r2SCAN+rVV10 predicts that the (10-14) surface of NaNdSe2 [R-3m] (ending in NaNdSe2 over NaNdSe2) (remark: 4f levels left out) has a mean tensile surface stress (τ_11 + τ_22)/2 of 0.6 N/m.
r2SCAN+rVV10 with HSE06 band edges predicts that I(Te) in BaPdTe (barium palladium telluride) [I41md] (in the growth that favours it most) has a defect formation energy at the valence band maximum (q = +1) of 0.53 eV and a defect formation energy at the valence band maximum (q = 0) of 1.59 eV.
HSE06 gives a (100)-oriented SnSO4 surface [Pnma] (O (out of SO) termination above S (out of SO) and 2 O, from the bulk band edges) a valence band maximum below the vacuum level of 8.75 eV.
r2SCAN predicts that a randomly mixed alloy of Ta2B0.75Co0.25 [I4/mcm] has a mixing enthalpy ΔH_mix of 36.4 meV atom⁻¹, a ΔH_mix/[x(1 − x)] of 0.583 eV per shared site, a crystal density of 15.15 g/cm^3 and a relative volume of mixing ΔV_mix/V_Vegard of 0.5 %.
r2SCAN gives a (111)-oriented surface of popovite (Cu5O2(AsO4)2) (O termination above O, from the bulk band edges) a valence band maximum below the vacuum level of 7.38 eV.
HSE06 predicts that a randomly mixed alloy of V1.5Ta0.5O5 [C2/c] has a theoretical band gap with SOC of 2.88 eV, a theoretical direct band gap of 3.11 eV and a theoretical bowing parameter b of the energy gap of 1.60 eV.
r2SCAN predicts that a random alloy of AlNb0.1Ta0.9O4 [C2/m] has a mixing enthalpy ΔH_mix of 0.1 meV atom⁻¹, a ΔH_mix/[x(1 − x)] of 0.006 eV per shared site, a crystal density of 6.20 g/cm^3 and a relative volume of mixing ΔV_mix/V_Vegard of 0.0 %.
r2SCAN+rVV10 predicts that a (001)-oriented surface of AgAl5Se8 (silver aluminum selenide) [P-42m] (half a plane of Ag termination above 2 Se) has a change in distance of the outermost Ag atoms from the slab midplane on relaxation of -1.11 angstrom.
r2SCAN with HSE06 band edges gives Mg(Sc) in ScIn(BO3)2 [R-3] (remark: further charges may be stable) a 0–0 transition energy for electron capture starting from charge state 0 of 4.71 eV, a relaxation energy for electron capture in charge state 0 of 1.18 eV, a mean phonon energy E_ph for capture of an electron by the 0 charge state of 91 meV, a lower bound on the electron–phonon coupling strength (Huang–Rhys S) for electron capture at defect charge 0 of 13.0, a classical ΔE_b for nonradiative electron capture at charge 0 of 2.63 eV and an emission peak energy for radiative electron capture in charge state 0 of 3.53 eV.
r2SCAN+rVV10 predicts that ZrSeS [P63mc] has a layer exfoliation energy of 17.3 meV Å⁻², an E_exf of 70 meV atom⁻¹, a ΔV_vac across the monolayer of 0.08 eV and a single-layer thickness (outermost atoms, center to center) of 3.01 angstrom.
r2SCAN with HSE06 band edges gives As(Ge) in Rb3AuGe4 (rubidium gold germanide) [Pmmn] (site 4f at 0.55 0.25 0.56) (remark: further charges may be stable) a no. of unpaired e⁻ (charge +1) of 0.00 and a no. of unpaired e⁻ (charge 0) of 1.
r2SCAN gives a (001)-oriented surface of LiBeAs (lithium beryllium arsenide) [P4/nmm] (Li termination above As) a mean tensile surface stress (τ_11 + τ_22)/2 of 0.5 N/m.